When Al1 As2 Ga4 P3 (space group Imm2, No. 44) is calculated with HSE06, the theoretical VBM–CBM gap is 2.05 eV. We ran GGA-PBEsol on orthorhombic palladium monosilicide (-2.4% uniaxial strain parallel to [001]) and found that its theoretical VBM–CBM gap is 0.00 eV. In the lab, unstrained PdSi (B31, Pnma) shows a band gap of 0 eV (a metal, no gap). We ran GGA-PBEsol on Rb1 S4 Tl1 Y2 (space group P-6m2, No. 187) and found that its theoretical VBM–CBM gap is 1.80 eV. We ran ωB97X on Mg2 S3 Se1 Zn2 (space group P3m1, No. 156) and found that its theoretical VBM–CBM gap is 7.34 eV. We ran HSE06 on H2 I2 K4 S1 Se1 (space group Pm, No. 6) and found that its theoretical VBM–CBM gap is 4.31 eV. When Ac1 F6 In1 (space group R-3m, No. 166) (under 8 GPa pressure) is calculated with optB86b-vdW, the theoretical VBM–CBM gap is 5.17 eV. When Ga1 Pd1 Te4 (space group P-1, No. 2) is calculated with GGA-PBEsol, the theoretical VBM–CBM gap is 0.00 eV. We ran HSE06 on S4 Se2 Zr3 (space group Cm, No. 8) and found that its theoretical VBM–CBM gap is 1.43 eV. When Be1 Hg1 Mg1 S3 (space group Imm2, No. 44) (-4.5% (001) biaxial strain, out-of-plane dimension fixed) is calculated with HSEsol+SOC, the theoretical VBM–CBM gap is 2.77 eV. We ran GGA-PBEsol on CaMgGa2 (space group Fm-3m) and found that its theoretical VBM–CBM gap is 0.00 eV. When Ga3 N7 Sc4 (space group R3m, No. 160) (constrained to the Sc4In3N7 lattice) is calculated with HSE06, the theoretical VBM–CBM gap is 1.75 eV. We ran r2SCAN+SOC on Au2 In1 Y3 (space group P4/mmm, No. 123) (-2% (100) biaxial strain) and found that its theoretical VBM–CBM gap is 0.00 eV. We ran HSE06 on Al1 In2 Mg1 (space group I-4m2, No. 119) (+3% (001) biaxial strain) and found that its theoretical VBM–CBM gap is 0.00 eV. We ran HSE06 on Ag1 Ga1 Hg2 S1 Se3 (space group Cm, No. 8) and found that its theoretical VBM–CBM gap is 0.72 eV. When Al2 Au1 Nb1 (space group P4/mmm, No. 123) (+2% (100) biaxial strain, out-of-plane dimension fixed) is calculated with HSE06, the theoretical VBM–CBM gap is 0.00 eV. We ran EV93 on Be2 S1 Se1 (space group P-4m2, No. 115) (under 2 GPa pressure) and found that its theoretical VBM–CBM gap is 3.03 eV. We ran HISS on Ga3 In1 Sb5 Ti1 (space group R3m, No. 160) (remark: doubtful: the run may have ended in a false, metastable or unconverged electronic or spin state) and found that its theoretical VBM–CBM gap is 0.00 eV. We ran HSEsol on Ca1 Ge1 Zn1 (space group P4/nmm, No. 129) and found that its theoretical VBM–CBM gap is 0.00 eV. When LuTaO4 (lutetium tantalate) (space group I41/a, No. 88) is calculated with HSE06, the theoretical VBM–CBM gap is 5.95 eV. When Ca1 Na1 P1 (space group P-62m, No. 189) is calculated with TASK, the theoretical VBM–CBM gap is 2.41 eV. When Hf1 Pd1 Zr2 (space group P4/mmm, No. 123) is calculated with HSE06, the theoretical VBM–CBM gap is 0.00 eV. When Co1 Ni2 Sc3 (space group P4/mmm, No. 123) is calculated with HISS, the theoretical VBM–CBM gap is 0.00 eV. When NaZn2GaO4 (space group I-42m) is calculated with r2SCANh+SOC, the theoretical VBM–CBM gap is 3.04 eV. We ran AM05 on famatinite Cu3SbS4 (space group I-42m, No. 121) and found that its theoretical VBM–CBM gap is 0.00 eV. Experimentally, it has a band gap of 0.74 eV (famatinite, 298 K).